First-principles data

compound  symmetry  method  peak center of the strongest Raman line [cm⁻¹]  area % of the strongest Raman peak  differential Raman cross section per unit volume of the strongest line [×10⁻⁹ per cm per sr]  combined scattering efficiency of all Raman-active modes [×10⁻⁹ per cm per sr]  average electronic dielectric constant
ScTiTaO6  P42nm  r²SCAN  437  24  340  1400  5.51
GeSiSe3  C2/m  r²SCAN+rVV10 and r²SCAN  185  36  3400  9400  7.35